compound	symmetry	method	remark	calculated band-gap energy [eV]	measured
SrTe$_{2}$S	P$\bar{4}$2$_{1}$m	HSE06 hybrid DFT	-	0.7	-
HfSe$_{2}$S	P2$_{1}$/m	DD-r2SCANH with spin-orbit coupling	-	1.1	-
K$_{3}$Ca$_{2}$Cl$_{7}$	I4/mmm	HSE06 hybrid DFT	-	6.2	-
GaAs	-	r2SCANh	-	1.5	band gap 1.43 eV (bulk)
KAu$_{2}$Bi$_{4}$	P4$_{2}$/mnm	r2SCAN+rVV10	-	0.0	-
La$_{7}$Ti$_{8}$VSb$_{8}$O$_{48}$	P312	r2SCANh	-	2.7	-
V$_{3}$SiN	Cmcm	r2SCAN meta-GGA	-	0.0	-
CsBaNbSe$_{4}$	P2$_{1}$/m	r2SCAN+rVV10	-	2.0	-
baddeleyite-type HfO$_{2}$	-	HSE06 hybrid DFT	-	5.7	band gap 5.8 eV (monoclinic)
double perovskite Ba2YSbO6	Fm-3m	DD-r2SCANH with spin-orbit coupling	-	7.0	-
Ag$_{2}$HfTeO$_{6}$	R3	DD-RSH-CAM with spin-orbit coupling	-	3.7	-
MgZnSnO$_{4}$	Imma	HSE06 hybrid DFT	-	3.9	-
Ag$_{2}$CdGeTe$_{4}$	I$\bar{4}$	HSE06 hybrid DFT	-	0.8	-
PrPdSn	P$\bar{6}$2m	r2SCAN meta-GGA	4f levels left out	0.0	-
Ca$_{3}$MgV$_{12}$O$_{32}$	C2/m	HSE06 hybrid DFT	-	2.5	-
Rb$_{3}$Ta(O$_{2}$)$_{4}$	I$\bar{4}$2m	HSE06 hybrid DFT	-	5.5	-
HgCd$_{2}$Se$_{2}$S	Cmc2$_{1}$	HSEsol	-	1.1	-
K2TiSi3O9	P63/m	HSE06 hybrid DFT	-	5.2	-
Ga$_{2}$TeSe$_{2}$	I4$_{1}$md	HSE06 hybrid DFT	-	2.5	-
Tl$_{3}$V$_{5}$O$_{14}$	P31m	HSE06 hybrid DFT	-	2.9	-
Y$_{12}$Si$_{5}$S$_{28}$	P1	HSE06 hybrid DFT	-	2.7	Y6Si2.5S14 (alloy, hexagonal, P63): band gap 2.4 eV
LiSc$_{2}$Os	Fm$\bar{3}$m	r2SCAN+rVV10	-	0.0	-
CsGd2CuS4	Cmcm	r2SCAN meta-GGA	-	1.2	-
BaGe$_{3}$O$_{4}$	P$\bar{6}$2c	DD-r2SCANH with spin-orbit coupling	-	3.8	-